Calculated properties

Crystal, Space group, System, Functional, Remark, Result
(2×1)-reconstructed silicon (100) surface with one fluorine atom bonded to each dimer atom, -, "one impact of a neutral 25 eV Cl atom, normal incidence at 0 K, aimed 0.1 Å off the highest Si, the path missing an F 1.5 Å above the top by 0.59 Å and a top-level Si by 0.10 Å", r2SCAN molecular dynamics, "not checked against measurements; one trajectory, not a mean", "relaxed depth of the Cl that stays (below the host's highest atom, negative above it) -1.9 Å; number of the slab's bonds left broken (between the atoms that remain, after relaxing) 3; number of new bonds in the slab (between the atoms that remain, after relaxing) 2"
amorphous oxide with a metal composition of In:Ga:Zn = 5:1:6, -, "O atom (bonded to 2 In and 2 Zn; to 2 In and 1 Zn without the defect; 3.82 Å from the defect) at an O vacancy with one H 2.5 Å away (charge -1; as H on metal; the missing O was bonded to 2 In and 2 Zn; the metals nearest to the vacant site are In at 1.6 Å, In at 1.9 Å, In at 2.5 Å, Zn at 2.5 Å and Zn at 2.8 Å)", r2SCAN, "not checked against measurements; a learned potential made the glass; it may ionize in a larger cell; metals trap two of the electrons, and in HSE06 such forms are almost never as stable as charge +1; includes a lasting rearrangement of the glass; without the cell's charged background, about 0.2 eV higher per unit of positive charge; with the core hole its sign may differ", initial-state O 1s binding-energy shift (relative to its element's mean in the defect-free film) -0.18 eV; initial-state O 1s binding-energy shift (relative to the same atom without the defect) 0.03 eV
monoclinic HfO2, P2_1/c, "complex formed by a F interstitial and Nb at the Hf position (F(i)–Nb(Hf)), charge 0, atom: F with 3 Hf at 2.14 to 2.46 Å and 6 O at 2.26 to 2.57 Å, part of the defect", HSE06 ΔSCF on r2SCAN geometries, "such values missed their lab check, which had only other elements", core-level F 1s binding-energy shift (relative to F on O's site at charge +1) -2.07 eV
low-cristobalite SiO2(101) with F at 4.9 per nm² and 3.7 per nm² of added HF, -, "recoil ejection of OSiF2(OH) from the surface, 12.48 eV of recoil energy imparted along the outward normal to the entire OSiF2(OH) moiety, attached via 1 O–Si bond with its O lying 2.60 Å beneath the topmost atom, 1.63 nm² simulation cell, 0 K, single run", r2SCAN molecular dynamics, -, kinetic energy of the OSiF2(OH) along the normal (at 11.8 fs) 10.65 eV; kinetic energy of the OSiF2(OH) along the normal (at 22.3 fs) 8.35 eV; kinetic energy of the OSiF2(OH) along the normal (at 36.19 fs) 5.60 eV; kinetic energy of the OSiF2(OH) along the normal (at 53.39 fs) 2.94 eV; kinetic energy of the OSiF2(OH) along the normal (at 80.6 fs) 1.13 eV; kinetic energy of the OSiF2(OH) along the normal (at 116.47 fs) 0.96 eV
Mo/Si-terminated tetragonal MoSi2(110) with one Si atom 4.5 Å below the surface replaced by Ga, -, -, r2SCAN+rVV10 on rescaled rev-vdW-DF2 geometries, the same calculation in rev-vdW-DF2 missed its lab check on pure metals, "substitution energy (Ga taken from gaseous GaH3 minus 3/2 H2, Si returned to solid Si) -0.96 eV"
amorphous In-Zn-O with In:Zn = 2:1, -, "O atom (neighbours Zn at 1.98 Å (which has 4 O), In at 2.16 Å (6 O), In at 2.19 Å (6 O), In at 2.30 Å (6 O)), sample 6, generated by quenching, no defect introduced", r2SCAN, not checked against measurements; a learned potential made the glass, initial-state O 1s binding-energy shift (relative to its element's mean in the defect-free film) -0.01 eV
"thermal, non-plasma ALD of ruthenium films on Ru(10-11) from the amidinate Ru(Me-amd)2(CO)2, O3 and H2 in sequence", -, "doses: 10 Pa for 2 s then 100 Pa for 10 s then 100 Pa for 10 s, with 5 s purges, Me-amd: N,N'-dimethylacetamidinate", a mean-field microkinetic model on RPBE//rev-vdW-DF2 (worse than guessing on published processes), "this model missed its lab check; the precursor already loosens a ligand as it lands; the model has no sink for the precursor's carbon, so any that stays limits growth; saturation is unsure, as dense layers rebuild the surface; etching; that may be false, as this functional puts deposition too far uphill; etching may be this functional's error", net Ru growth per cycle (400 °C) -0.26 atoms/nm²
amorphous oxide with a metal composition of In:Ga:Zn = 3:1:2, -, "H atom (neighbours Ga at 1.60 Å (which has 3 O), In at 2.22 Å (4 O), In at 2.39 Å (5 O); nearest O at 2.49 and 2.71 Å) at an O vacancy holding one H (charge -1; as H on metal; the missing O was bonded to 3 In and 1 Ga; nearest metals In at 2.0 Å, Ga at 2.1 Å, In at 2.2 Å, In at 2.2 Å and Zn at 3.3 Å)", HSE06 on r2SCAN geometries, "such values missed their lab check, which had only other elements; a learned potential made the glass; it may ionize in a larger cell; metals trap two of the electrons, and in HSE06 such forms are almost never as stable as charge +1", quadrupole coupling C_Q of ²H 0.069 MHz; field-gradient asymmetry η 0.32
gas-phase ligand exchange MoOF4 + CH3CH(CH3)OH → MoO(CH3CH(CH3)O)F3 + HF, -, -, PBE0-D3(BJ)//ωB97X-D3(BJ), the same calculation in ωB97M-V missed its lab check on activation energies, "activation enthalpy at 298 K (from separated reactants, singlet path) -2.6 kJ/mol"
reaction SiHCl3* → SiCl3* + H* on Ni-terminated δ-Ni2Si(100) (axes b < a < c) precovered with 2.9 PF3 per nm², -, simulation cell of 1.05 nm² in the surface plane, harmonic transition-state theory on RPBE//rev-vdW-DF2, "the layer rearranges into a higher form than its reference, and a lower one may exist; an adsorbed state may be short-lived; it may split as it lands; the reactant is unbound in this method, so this means little", log10 of the forward rate constant in s⁻¹ (200 °C) 12.9; log10 of the forward rate constant in s⁻¹ (300 °C) 13.0; log10 of the forward rate constant in s⁻¹ (400 °C) 13.0
(10-10)-oriented AlN functionalized with a single OH at every surface Al site and a single H at every surface N site, -, "reaction O-H* + TiCl4 → O-TiCl3* + HCl (first ligand exchange), periodic cell with a 0.93 nm² cross section", HSE06-D3(BJ)//r2SCAN+rVV10, not checked against measurements; other bonds change too, "reaction energy (from the separated reactants to the separated products) -1.05 eV; reaction energy (from the separated reactants to the adsorbed products, before desorption) -1.43 eV; desorption energy of the gaseous product 0.39 eV"
V_O defect in the interface region of a-La2O3 on a-SiO2, -, "6.1 Å into the amorphous La2O3 from interface 1, total charge +2, reaction: H in the O vacancy + H on a nearby anion → the vacancy + H2", r2SCAN, one path at one site in one model; not checked against measurements, forward barrier 1.09 eV
Re(0001) with 1.0×10¹⁴ Cl/cm² on its terrace, -, "etch step *ReO3 + *Cl → ReO3Cl(g) (the Re is an adatom, and takes Cl from the terrace), lateral cell area of 1.05 nm²", RPBE//r2SCAN+rVV10, not checked against measurements; a higher saddle may lie on the way; a lower path may exist; the products lie above the transition state; the saddle covers only part of the step, "activation barrier 0.52 eV; overall barrier (largest rise from any state to a later one, desorption included) 2.18 eV"
gaseous LaEt2(NH2), -, name: amidodiethyllanthanum, ωB97M-V without VV10//ωB97X-D3(BJ), not checked against measurements, mean static electronic polarizability 17.1 Å³
alpha-Al2O3, -, "Pt at the Al position (Pt(Al)), ground-state structure at each charge state q", HSE06, the supercell may bias an open shell's anisotropy; not checked against measurements, transition level above the valence band top at a hydrostatic volume change of -1.5% (+1/0) 4.165 eV; transition level above the valence band top at a hydrostatic volume change of +1.5% (+1/0) 4.047 eV; transition level above the valence band top at -2% biaxial strain in the (001) plane (+1/0) 4.169 eV; transition level above the valence band top at +2% biaxial strain in the (001) plane (+1/0) 3.823 eV; transition level above the valence band top at -1% strain under uniaxial stress along [100] in the most favourable orientation (+1/0) 4.083 eV; transition level above the valence band top at +1% strain under uniaxial stress along [100] in the most favourable orientation (+1/0) 4.022 eV
subsurface interstitial H under the Pd(111) surface, -, "the most weakly bound atom of an adsorbed layer of 10.1 H atoms/nm² (6 per cell), with the others left on the surface, most stable site 2.15 to 4.3 Å deep", BEEF-vdW on rescaled rev-vdW-DF2 geometries, the same calculation in rev-vdW-DF2 missed its lab check on pure metals, energy relative to H on the surface 0.38 eV
gas-phase reaction YCl3(py) → YCl3 + pyridine, -, py: pyridine, a collision-limit estimate on ωB97M-V//PBE0-D3(BJ), not checked against measurements, log10 of an upper bound on the high-pressure rate constant in s⁻¹ (200 °C) 0.7
interstitial O in a non-crystalline In-Ga-Zn mixed oxide (In:Ga:Zn = 10:1:1 by moles of metal), -, averaged over sites, HISS + transition-state theory with r2SCAN prefactors, a learned potential made the glass; not checked against measurements; it may sooner change its charge at most sites; a lower hop is often missed, "log10 of the lowest-barrier hop's rate per second (charge -2, the spare oxide ion moves on, at 100 °C) 0.2; log10 of the lowest-barrier hop's rate per second (charge -2, the spare oxide ion moves on, at 250 °C) 3.9; log10 of the lowest-barrier hop's rate per second (charge -2, the spare oxide ion moves on, at 400 °C) 5.9"
V_O defect in the interface region of a-HfO2 on a-In2O3, -, "d = 1.0 Å from interface 1 into a-HfO2, first shell 3 Hf / 1 In", HSE06, one site in one model; this method missed its lab check, isotropic In-115 hyperfine coupling of the atom with the most spin (charge state +1) 3897.3 MHz
β-Ga2O3, C2/m, "complex formed by Fe at the Ga position and Cl at the O position (Fe(Ga)–Cl(O)), charge +1, spin 5/2, on the O site with 3 Ga at a mean 1.91 Å and the Ga site with 6 O at a mean 2.00 Å, about C1 symmetry, nucleus: O with 3 Ga at 1.88 to 2.09 Å and 1 Fe at 2.06 Å, 2.06 Å from the atom with the most spin", r2SCAN on HSE06 geometries, in a test radical the isotropic part was over 25% off the all-electron value, isotropic ¹⁷O hyperfine coupling a -11.7 MHz; axial ¹⁷O hyperfine coupling b (A∥ = a + 2b) -3.21 MHz
Ir, Fm-3m, "randomly distributed substitutional Ag on Ir sites, concentration of 2.9 per 100 host sites", PBEsol, -, typical distance from Ag to the nearest Ag 4.51 Å; typical distance from Ag to the nearest Ir 2.74 Å; typical distance from Ir to the nearest Ir 2.69 Å
zincite (ZnO), -, "complex formed by N at the O position and Ag at the Zn position (N(O)–Ag(Zn)), charge 0, spin 1, about C1 symmetry, nucleus: O with 3 Zn at 1.95 to 1.96 Å and 1 Ag at 2.15 Å, 3.57 Å from the atom with the most spin", r2SCAN on HSE06 geometries, the ground state is unsure; in a test radical the isotropic part was over 25% off the all-electron value, isotropic ¹⁷O hyperfine coupling a -14.4 MHz; axial ¹⁷O hyperfine coupling b (A∥ = a + 2b) -8.70 MHz
amorphous Ga-Zn-O with Ga:Zn = 5:1, -, "Ga atom (bonded to 4 O; 3.62 Å from the defect) at an O vacancy holding one H (charge +1; as H on metal; the missing O was bonded to 2 Ga and 1 Zn; nearest metals Ga at 1.6 Å, Zn at 2.3 Å, Ga at 2.8 Å, Ga at 2.8 Å and Ga at 3.2 Å)", r2SCAN, "not checked against measurements; a learned potential made the glass; without the cell's charged background, about 0.2 eV higher per unit of positive charge; with the core hole its sign may differ", initial-state Ga 1s binding-energy shift (relative to its element's mean in the defect-free film) 0.23 eV; initial-state Ga 1s binding-energy shift (relative to the same atom without the defect) 0.04 eV
clean Ag(111) single-crystal surface, -, "ordered monolayer of the alkyne C6H10 (R-C≡CH → RCC* + ½ H2, R = butyl), areal density 4.63 nm⁻², 1-molecule supercell", r2SCAN+rVV10 on rev-vdW-DF2 geometries, not checked against measurements, "reaction energy per molecule (from the uncoated surface and the gas, negative if favourable) -0.49 eV; work function of the uncoated surface 4.53 eV"
"short-circuited stack of SrO-ended SrRuO3(001) bottom electrode, tetragonal P4mm PbTiO3 (001) film and SrO-ended SrMoO3(001) top electrode", -, "17 cation planes thick, ending in TiO2, cubic perovskite SrRuO3 and cubic perovskite SrMoO3 strained to fit the film, abrupt single-domain model, polarized away from the top interface, reached by spontaneous reversal from the opposite polarity, at the interface that the polarization points toward", r2SCAN+rVV10, not checked against measurements; the film reconstructed here, areal density of contacts from the film's Ti to the electrode's O 6.6 per nm²; shortest length of contacts from the film's Ti to the electrode's O 1.80 Å; mean length of contacts from the film's Ti to the electrode's O 1.80 Å; areal density of contacts from the film's O to the electrode's Sr 26.6 per nm²; shortest length of contacts from the film's O to the electrode's Sr 2.98 Å; mean length of contacts from the film's O to the electrode's Sr 2.98 Å
wurtzite CdS (P63mc) with Cl on 6.25% of the S sites (1.2×10²¹ cm⁻³), -, "periodic array of neutral dopants, at the undoped r2SCAN+rVV10 lattice, no spin-orbit coupling", LAK on r2SCAN geometries, the same calculation in HSE06 missed its lab check, optical effective mass along c (undoped host with as many electrons in rigid bands) 0.490 m_e; optical effective mass perpendicular to c (undoped host with as many electrons in rigid bands) 0.518 m_e
2-atom Sn cluster on TiN(111) terminated by a complete O layer at the positions of the next N layer, -, minimum-energy piled-up or vertical arrangement, r2SCAN+rVV10, "the heaped form may be barely stable, or a saddle; an idealized termination", shortest Sn-Sn distance within the cluster 2.80 Å; shortest distance to a surface O atom 2.15 Å; net Bader charge on the cluster 1.39 e; net Hirshfeld spin moment on the cluster 1.9 μB; adhesion energy against the free cluster frozen in this shape (positive if bound) 1.32 eV
gaseous IrCp(vtms)(CO), -, name: carbonyl(cyclopentadienyl)(vinyltrimethylsilane)iridium, ωB97M-V without VV10//ωB97X-D3(BJ), not checked against measurements, mean static electronic polarizability 27.7 Å³
interstitial Ru in amorphous GeO2, -, "0 charge state, average over supercells", DD-PBE0 on r2SCAN geometries, not checked against measurements; a learned potential made the glass; a lower path may be missing, barrier to migrate 10 Å from its lowest site 2.18 eV
rutile TiO2, P42/mnm, "Co on Ti's site, net spin 3 μB at charge +2 and 2 μB at charge +1", DD-r2SCAN, the same atoms are lower as another defect; one charge is never the lowest (negative U); depends on the cell's size; the host also self-traps holes; such values missed their lab check, vertical photoionization energy (hole release from charge +2) 1.73 eV
rs-AlN doped with 4.17 cation% Zn and 4.17 anion% O, -, "unstressed, disorder represented by a single Al46Zn2N46O2 quasirandom cell", r2SCAN, not checked against measurements, lattice constant a 4.051 Å
gas-phase ligand-exchange reaction ZrHCl3 + AlH3 → ZrH2Cl2 + AlH2Cl, -, -, PBE0-D3(BJ)//ωB97X-D3(BJ), not checked against measurements, reaction enthalpy at 298 K 50.1 kJ/mol